[DFT (r2SCAN)] Zr5Pd6Sn9 (P222_1, orthorhombic): ρ = 8.15 g/cm^3, cohesive energy Ec = 4.79 eV atom⁻¹, DOS at the Fermi level = 0.101 per eV per atom
[DFT (r2SCAN)] Ta2O5 (tantalum(V) oxide) (I-4m2, tetragonal): bulk modulus B0 = 200 GPa
[r²SCAN+rVV10] Sn3GeSe4 (P21), no spin: volume = 26.4 Å³/atom
[DFT (r2SCAN)] BaCu3Al2 (Cmcm, orthorhombic): computed energy band gap = 0.00 eV
[DFT (r2SCAN)] PdO2 (Pa-3): magnetic moment = 0.00 μB/atom
[DFT (PBEsol)] LaNb3O9 (Pmma, orthorhombic): ρ = 5.17 g/cm^3, formation energy ΔEcp relative to the most competing phases = 16 meV/atom
[RPBE] Al3C(10-14) slab (R-3m, rhombohedral) (remark: on (10−14), next to Al): RPBE energy of H2 fragments coadsorbed on neighboring sites = 0.03 eV
[DFT (r2SCAN)] K27NaLi4Si32 (R3, rhombohedral): bulk modulus B0 = 19 GPa
[DFT (r2SCAN)] Li4CaIn2GeTe4S4 (P-42m, tetragonal): bulk modulus B0 = 32 GPa
[the study of doping limits (r²SCAN, against HSE06's band edges)] BeCdSn2P4 (I-4, tetragonal): n-type dopability limit below the conduction-band minimum (CBM) = 0.15 eV, p-type pinning level E_pin − E_VBM = 0.22 eV
[DFT (r2SCAN)] SnVO2 (R-3m, rhombohedral) (remark: the magnetic order is undecided): largest atomic magnetic moment = 1.50 μ_B, magnetic polarization J = 0.00 T, absolute value of the spin polarization at EF = 0.00 %, E(lowest non-FM order) − E(FM) = -2 meV per magnetic atom
[band alignment (HSE06, as a correction to r²SCAN)] Ca2LuTaO6(010) slab (Pc, monoclinic), against: GaAs: E_CBM − E_CBM(GaAs) at the HSE06 level = 2.91 eV, hole barrier height Φh from GaAs (HSE06) = 1.88 eV, HSE06 limiting barrier height from GaAs at the most stable surface = 1.88 eV